LuCuSn (space group P63/mmc), r2SCAN-optimized geometry
functional: HSE06 + Boltzmann transport with a constant mean free path
remark: not checked against measurements
orbital magnetoresistance with the field perpendicular to the current (three-axis average, field × mean free path = 100 T nm): 1.2 %
orbital magnetoresistance with the field perpendicular to the current (three-axis average, field × mean free path = 1000 T nm): 45 %
longitudinal orbital magnetoresistance Δρ/ρ at Bℓ = 100 T nm, averaged over three axes: 0.32 %
longitudinal orbital magnetoresistance Δρ/ρ at Bℓ = 1000 T nm, averaged over three axes: 7.1 %

eta-TiNi3, r2SCAN-optimized geometry
functional: PBEsol + Boltzmann transport with a constant mean free path
remark: not checked against measurements
orbital magnetoresistance with the field perpendicular to the current (three-axis average, field × mean free path = 100 T nm): 0.81 %
orbital magnetoresistance with the field perpendicular to the current (three-axis average, field × mean free path = 1000 T nm): 42 %
longitudinal orbital magnetoresistance Δρ/ρ at Bℓ = 100 T nm, averaged over three axes: 0.13 %
longitudinal orbital magnetoresistance Δρ/ρ at Bℓ = 1000 T nm, averaged over three axes: 3.2 %

Rh3Se8 (space group R-3), r2SCAN-optimized geometry
functional: HSE06 + Boltzmann transport with a constant mean free path
remark: not checked against measurements
orbital magnetoresistance with the field perpendicular to the current (three-axis average, field × mean free path = 100 T nm): 0.70 %
orbital magnetoresistance with the field perpendicular to the current (three-axis average, field × mean free path = 1000 T nm): 36 %
longitudinal orbital magnetoresistance Δρ/ρ at Bℓ = 100 T nm, averaged over three axes: 0.49 %
longitudinal orbital magnetoresistance Δρ/ρ at Bℓ = 1000 T nm, averaged over three axes: 16 %

CaAg2 (space group Imma), r2SCAN-relaxed structure, a < b < c
functional: r2SCAN with spin–orbit coupling + Boltzmann transport with a constant mean free path
remark: not checked against measurements
orbital magnetoresistance with the field perpendicular to the current (three-axis average, field × mean free path = 100 T nm): 2.4 %
orbital magnetoresistance with the field perpendicular to the current (three-axis average, field × mean free path = 1000 T nm): 50 %
longitudinal orbital magnetoresistance Δρ/ρ at Bℓ = 100 T nm, averaged over three axes: 1.4 %
longitudinal orbital magnetoresistance Δρ/ρ at Bℓ = 1000 T nm, averaged over three axes: 22 %

ZrMoP (space group P-62m), r2SCAN-optimized geometry
functional: LAK + Boltzmann transport with a constant mean free path
remark: not checked against measurements
orbital magnetoresistance with the field perpendicular to the current (three-axis average, field × mean free path = 100 T nm): 3.1 %
orbital magnetoresistance with the field perpendicular to the current (three-axis average, field × mean free path = 1000 T nm): 75 %
longitudinal orbital magnetoresistance Δρ/ρ at Bℓ = 100 T nm, averaged over three axes: 1.8 %
longitudinal orbital magnetoresistance Δρ/ρ at Bℓ = 1000 T nm, averaged over three axes: 34 %

AgCdSb (space group F-43m), r2SCAN-optimized geometry
functional: r2SCAN + Boltzmann transport with a constant mean free path
remark: not checked against measurements; without dispersion, so weakly bound layers or chains may lie too far apart
orbital magnetoresistance with the field perpendicular to the current (three-axis average, field × mean free path = 100 T nm): 1.5 %
orbital magnetoresistance with the field perpendicular to the current (three-axis average, field × mean free path = 1000 T nm): 45 %
longitudinal orbital magnetoresistance Δρ/ρ at Bℓ = 100 T nm, averaged over three axes: 1.3 %
longitudinal orbital magnetoresistance Δρ/ρ at Bℓ = 1000 T nm, averaged over three axes: 19 %

LaAuSn (space group P63mc), r2SCAN-optimized geometry
functional: r2SCAN + Boltzmann transport with a constant mean free path
remark: not checked against measurements; its Fermi surface is small, so slight doping could change this greatly
orbital magnetoresistance with the field perpendicular to the current (three-axis average, field × mean free path = 100 T nm): 2.3 %
orbital magnetoresistance with the field perpendicular to the current (three-axis average, field × mean free path = 1000 T nm): 99 %
longitudinal orbital magnetoresistance Δρ/ρ at Bℓ = 100 T nm, averaged over three axes: 0.39 %
longitudinal orbital magnetoresistance Δρ/ρ at Bℓ = 1000 T nm, averaged over three axes: 8.7 %

YRh3C (space group Pm-3m), r2SCAN-optimized geometry
functional: LAK + Boltzmann transport with a constant mean free path
remark: not checked against measurements
orbital magnetoresistance with the field perpendicular to the current (three-axis average, field × mean free path = 100 T nm): 0.88 %
orbital magnetoresistance with the field perpendicular to the current (three-axis average, field × mean free path = 1000 T nm): 51 %
longitudinal orbital magnetoresistance Δρ/ρ at Bℓ = 100 T nm, averaged over three axes: 0.092 %
longitudinal orbital magnetoresistance Δρ/ρ at Bℓ = 1000 T nm, averaged over three axes: 1.2 %

CrB-type ZrNi, r2SCAN-optimized geometry with lattice parameters a < c < b
functional: HSE06 + Boltzmann transport with a constant mean free path
remark: not checked against measurements; the lattice has imaginary phonons at 295 K in one or more functionals
orbital magnetoresistance with the field perpendicular to the current (three-axis average, field × mean free path = 100 T nm): 0.90 %
orbital magnetoresistance with the field perpendicular to the current (three-axis average, field × mean free path = 1000 T nm): 28 %
longitudinal orbital magnetoresistance Δρ/ρ at Bℓ = 100 T nm, averaged over three axes: 0.45 %
longitudinal orbital magnetoresistance Δρ/ρ at Bℓ = 1000 T nm, averaged over three axes: 12 %

CrB-type HfAl, r2SCAN-optimized geometry with lattice parameters a < c < b
functional: r2SCAN with spin–orbit coupling + Boltzmann transport with a constant mean free path
remark: not checked against measurements
orbital magnetoresistance with the field perpendicular to the current (three-axis average, field × mean free path = 100 T nm): 0.98 %
orbital magnetoresistance with the field perpendicular to the current (three-axis average, field × mean free path = 1000 T nm): 29 %
longitudinal orbital magnetoresistance Δρ/ρ at Bℓ = 100 T nm, averaged over three axes: 0.48 %
longitudinal orbital magnetoresistance Δρ/ρ at Bℓ = 1000 T nm, averaged over three axes: 11 %

LuNiGe (space group Pnma), r2SCAN-relaxed structure, b < a < c
functional: HSE06 + Boltzmann transport with a constant mean free path
remark: not checked against measurements
orbital magnetoresistance with the field perpendicular to the current (three-axis average, field × mean free path = 100 T nm): 2.0 %
orbital magnetoresistance with the field perpendicular to the current (three-axis average, field × mean free path = 1000 T nm): 41 %
longitudinal orbital magnetoresistance Δρ/ρ at Bℓ = 100 T nm, averaged over three axes: 1.2 %
longitudinal orbital magnetoresistance Δρ/ρ at Bℓ = 1000 T nm, averaged over three axes: 22 %

Pt3In7 (space group Im-3m), r2SCAN structure
functional: HSE06 + Boltzmann transport with a constant mean free path
remark: not checked against measurements
orbital magnetoresistance with the field perpendicular to the current (three-axis average, field × mean free path = 100 T nm): 4.3 %
orbital magnetoresistance with the field perpendicular to the current (three-axis average, field × mean free path = 1000 T nm): 70 %
longitudinal orbital magnetoresistance Δρ/ρ at Bℓ = 100 T nm, averaged over three axes: 2.7 %
longitudinal orbital magnetoresistance Δρ/ρ at Bℓ = 1000 T nm, averaged over three axes: 39 %

Ni2Ga3 (space group P-3m1), r2SCAN-optimized geometry
functional: HSE06 + Boltzmann transport with a constant mean free path
remark: not checked against measurements
orbital magnetoresistance with the field perpendicular to the current (three-axis average, field × mean free path = 100 T nm): 0.79 %
orbital magnetoresistance with the field perpendicular to the current (three-axis average, field × mean free path = 1000 T nm): 25 %
longitudinal orbital magnetoresistance Δρ/ρ at Bℓ = 100 T nm, averaged over three axes: 0.36 %
longitudinal orbital magnetoresistance Δρ/ρ at Bℓ = 1000 T nm, averaged over three axes: 7.7 %

Nb2CAs MAX phase, r2SCAN-optimized geometry
functional: HSE06 + Boltzmann transport with a constant mean free path
remark: not checked against measurements
orbital magnetoresistance with the field perpendicular to the current (three-axis average, field × mean free path = 100 T nm): 0.77 %
orbital magnetoresistance with the field perpendicular to the current (three-axis average, field × mean free path = 1000 T nm): 26 %
longitudinal orbital magnetoresistance Δρ/ρ at Bℓ = 100 T nm, averaged over three axes: 0.49 %
longitudinal orbital magnetoresistance Δρ/ρ at Bℓ = 1000 T nm, averaged over three axes: 14 %

KRh2As2 (space group I4/mmm), r2SCAN-optimized geometry
functional: LAK + Boltzmann transport with a constant mean free path
remark: not checked against measurements
orbital magnetoresistance with the field perpendicular to the current (three-axis average, field × mean free path = 100 T nm): 1.5 %
orbital magnetoresistance with the field perpendicular to the current (three-axis average, field × mean free path = 1000 T nm): 45 %
longitudinal orbital magnetoresistance Δρ/ρ at Bℓ = 100 T nm, averaged over three axes: 0.26 %
longitudinal orbital magnetoresistance Δρ/ρ at Bℓ = 1000 T nm, averaged over three axes: 8.8 %

SrAu2In2 (space group Pnma), r2SCAN-relaxed structure, b < a < c
functional: r2SCAN with spin–orbit coupling + Boltzmann transport with a constant mean free path
remark: not checked against measurements
orbital magnetoresistance with the field perpendicular to the current (three-axis average, field × mean free path = 100 T nm): 7.1 %
orbital magnetoresistance with the field perpendicular to the current (three-axis average, field × mean free path = 1000 T nm): 140 %
longitudinal orbital magnetoresistance Δρ/ρ at Bℓ = 100 T nm, averaged over three axes: 2.2 %
longitudinal orbital magnetoresistance Δρ/ρ at Bℓ = 1000 T nm, averaged over three axes: 28 %

CsCl-type CaTl, r2SCAN-optimized geometry
functional: HSE06 + Boltzmann transport with a constant mean free path
remark: not checked against measurements
orbital magnetoresistance with the field perpendicular to the current (three-axis average, field × mean free path = 100 T nm): 1.6 %
orbital magnetoresistance with the field perpendicular to the current (three-axis average, field × mean free path = 1000 T nm): 30 %
longitudinal orbital magnetoresistance Δρ/ρ at Bℓ = 100 T nm, averaged over three axes: 0.38 %
longitudinal orbital magnetoresistance Δρ/ρ at Bℓ = 1000 T nm, averaged over three axes: 5.1 %

ZrCu2Zn (space group Fm-3m), r2SCAN structure
functional: HSE06 + Boltzmann transport with a constant mean free path
remark: not checked against measurements
orbital magnetoresistance with the field perpendicular to the current (three-axis average, field × mean free path = 100 T nm): 1.1 %
orbital magnetoresistance with the field perpendicular to the current (three-axis average, field × mean free path = 1000 T nm): 52 %
longitudinal orbital magnetoresistance Δρ/ρ at Bℓ = 100 T nm, averaged over three axes: 0.24 %
longitudinal orbital magnetoresistance Δρ/ρ at Bℓ = 1000 T nm, averaged over three axes: 4.9 %

IrGe (space group Pnma), r2SCAN structure, axes b < a < c
functional: PBEsol + Boltzmann transport with a constant mean free path
remark: not checked against measurements
orbital magnetoresistance with the field perpendicular to the current (three-axis average, field × mean free path = 100 T nm): 1.2 %
orbital magnetoresistance with the field perpendicular to the current (three-axis average, field × mean free path = 1000 T nm): 30 %
longitudinal orbital magnetoresistance Δρ/ρ at Bℓ = 100 T nm, averaged over three axes: 0.70 %
longitudinal orbital magnetoresistance Δρ/ρ at Bℓ = 1000 T nm, averaged over three axes: 18 %

CaBe2Ge2-type YIr2Si2, r2SCAN-optimized geometry
functional: r2SCAN + Boltzmann transport with a constant mean free path
remark: not checked against measurements
orbital magnetoresistance with the field perpendicular to the current (three-axis average, field × mean free path = 100 T nm): 1.5 %
orbital magnetoresistance with the field perpendicular to the current (three-axis average, field × mean free path = 1000 T nm): 47 %
longitudinal orbital magnetoresistance Δρ/ρ at Bℓ = 100 T nm, averaged over three axes: 0.47 %
longitudinal orbital magnetoresistance Δρ/ρ at Bℓ = 1000 T nm, averaged over three axes: 8.3 %

YTe3 (space group Cmcm), r2SCAN structure, axes a < c < b
functional: r2SCAN + Boltzmann transport with a constant mean free path
remark: not checked against measurements; without dispersion, so weakly bound layers or chains may lie too far apart
orbital magnetoresistance with the field perpendicular to the current (three-axis average, field × mean free path = 100 T nm): 1.7 %
orbital magnetoresistance with the field perpendicular to the current (three-axis average, field × mean free path = 1000 T nm): 84 %
longitudinal orbital magnetoresistance Δρ/ρ at Bℓ = 100 T nm, averaged over three axes: 0.63 %
longitudinal orbital magnetoresistance Δρ/ρ at Bℓ = 1000 T nm, averaged over three axes: 15 %

Pd5ZnP (space group P4/mmm), r2SCAN structure
functional: HSE06 + Boltzmann transport with a constant mean free path
remark: not checked against measurements
orbital magnetoresistance with the field perpendicular to the current (three-axis average, field × mean free path = 100 T nm): 0.99 %
orbital magnetoresistance with the field perpendicular to the current (three-axis average, field × mean free path = 1000 T nm): 32 %
longitudinal orbital magnetoresistance Δρ/ρ at Bℓ = 100 T nm, averaged over three axes: 0.33 %
longitudinal orbital magnetoresistance Δρ/ρ at Bℓ = 1000 T nm, averaged over three axes: 9.0 %

BaCu2As2 (space group I4/mmm), r2SCAN-optimized geometry
functional: r2SCAN with spin–orbit coupling + Boltzmann transport with a constant mean free path
remark: not checked against measurements
orbital magnetoresistance with the field perpendicular to the current (three-axis average, field × mean free path = 100 T nm): 1.3 %
orbital magnetoresistance with the field perpendicular to the current (three-axis average, field × mean free path = 1000 T nm): 36 %
longitudinal orbital magnetoresistance Δρ/ρ at Bℓ = 100 T nm, averaged over three axes: 0.45 %
longitudinal orbital magnetoresistance Δρ/ρ at Bℓ = 1000 T nm, averaged over three axes: 9.5 %

La3Pd4Ge4 (space group Immm), r2SCAN-relaxed structure, a < b < c
functional: HSE06 + Boltzmann transport with a constant mean free path
remark: not checked against measurements
orbital magnetoresistance with the field perpendicular to the current (three-axis average, field × mean free path = 100 T nm): 3.0 %
orbital magnetoresistance with the field perpendicular to the current (three-axis average, field × mean free path = 1000 T nm): 73 %
longitudinal orbital magnetoresistance Δρ/ρ at Bℓ = 100 T nm, averaged over three axes: 1.1 %
longitudinal orbital magnetoresistance Δρ/ρ at Bℓ = 1000 T nm, averaged over three axes: 16 %

D03 Cu3Al, r2SCAN-optimized geometry
functional: PBEsol + Boltzmann transport with a constant mean free path
remark: not checked against measurements; the lattice has imaginary phonons at 295 K in one or more functionals
orbital magnetoresistance with the field perpendicular to the current (three-axis average, field × mean free path = 100 T nm): 0.74 %
orbital magnetoresistance with the field perpendicular to the current (three-axis average, field × mean free path = 1000 T nm): 17 %
longitudinal orbital magnetoresistance Δρ/ρ at Bℓ = 100 T nm, averaged over three axes: 0.27 %
longitudinal orbital magnetoresistance Δρ/ρ at Bℓ = 1000 T nm, averaged over three axes: 7.8 %

A15 Nb3Bi, r2SCAN-optimized geometry
functional: r2SCAN with spin–orbit coupling + Boltzmann transport with a constant mean free path
remark: not checked against measurements
orbital magnetoresistance with the field perpendicular to the current (three-axis average, field × mean free path = 100 T nm): 5.9 %
orbital magnetoresistance with the field perpendicular to the current (three-axis average, field × mean free path = 1000 T nm): 120 %
longitudinal orbital magnetoresistance Δρ/ρ at Bℓ = 100 T nm, averaged over three axes: 2.2 %
longitudinal orbital magnetoresistance Δρ/ρ at Bℓ = 1000 T nm, averaged over three axes: 28 %

Hf2Pd2In (space group P4/mbm), r2SCAN-optimized geometry
functional: HSE06 + Boltzmann transport with a constant mean free path
remark: not checked against measurements
orbital magnetoresistance with the field perpendicular to the current (three-axis average, field × mean free path = 100 T nm): 1.6 %
orbital magnetoresistance with the field perpendicular to the current (three-axis average, field × mean free path = 1000 T nm): 40 %
longitudinal orbital magnetoresistance Δρ/ρ at Bℓ = 100 T nm, averaged over three axes: 1.5 %
longitudinal orbital magnetoresistance Δρ/ρ at Bℓ = 1000 T nm, averaged over three axes: 27 %

YRuGa3 (space group Pm-3m), r2SCAN structure
functional: PBEsol + Boltzmann transport with a constant mean free path
remark: not checked against measurements
orbital magnetoresistance with the field perpendicular to the current (three-axis average, field × mean free path = 100 T nm): 2.0 %
orbital magnetoresistance with the field perpendicular to the current (three-axis average, field × mean free path = 1000 T nm): 47 %
longitudinal orbital magnetoresistance Δρ/ρ at Bℓ = 100 T nm, averaged over three axes: 0.76 %
longitudinal orbital magnetoresistance Δρ/ρ at Bℓ = 1000 T nm, averaged over three axes: 11 %

B2 CaHg, r2SCAN-optimized geometry
functional: HSE06 + Boltzmann transport with a constant mean free path
remark: not checked against measurements
orbital magnetoresistance with the field perpendicular to the current (three-axis average, field × mean free path = 100 T nm): 1.6 %
orbital magnetoresistance with the field perpendicular to the current (three-axis average, field × mean free path = 1000 T nm): 31 %
longitudinal orbital magnetoresistance Δρ/ρ at Bℓ = 100 T nm, averaged over three axes: 0.33 %
longitudinal orbital magnetoresistance Δρ/ρ at Bℓ = 1000 T nm, averaged over three axes: 5.3 %

ScNiSn (space group Pnma), r2SCAN-relaxed structure, b < a < c
functional: PBEsol + Boltzmann transport with a constant mean free path
remark: not checked against measurements
orbital magnetoresistance with the field perpendicular to the current (three-axis average, field × mean free path = 100 T nm): 1.9 %
orbital magnetoresistance with the field perpendicular to the current (three-axis average, field × mean free path = 1000 T nm): 40 %
longitudinal orbital magnetoresistance Δρ/ρ at Bℓ = 100 T nm, averaged over three axes: 1.1 %
longitudinal orbital magnetoresistance Δρ/ρ at Bℓ = 1000 T nm, averaged over three axes: 19 %

LaRu4B4 (space group P42/n), r2SCAN-optimized geometry
functional: LAK + Boltzmann transport with a constant mean free path
remark: not checked against measurements
orbital magnetoresistance with the field perpendicular to the current (three-axis average, field × mean free path = 100 T nm): 2.1 %
orbital magnetoresistance with the field perpendicular to the current (three-axis average, field × mean free path = 1000 T nm): 49 %
longitudinal orbital magnetoresistance Δρ/ρ at Bℓ = 100 T nm, averaged over three axes: 0.93 %
longitudinal orbital magnetoresistance Δρ/ρ at Bℓ = 1000 T nm, averaged over three axes: 17 %

Li2PtH2 (space group Immm), r2SCAN-relaxed structure, a < b < c
functional: LAK + Boltzmann transport with a constant mean free path
remark: not checked against measurements
orbital magnetoresistance with the field perpendicular to the current (three-axis average, field × mean free path = 100 T nm): 0.86 %
orbital magnetoresistance with the field perpendicular to the current (three-axis average, field × mean free path = 1000 T nm): 26 %
longitudinal orbital magnetoresistance Δρ/ρ at Bℓ = 100 T nm, averaged over three axes: 0.84 %
longitudinal orbital magnetoresistance Δρ/ρ at Bℓ = 1000 T nm, averaged over three axes: 23 %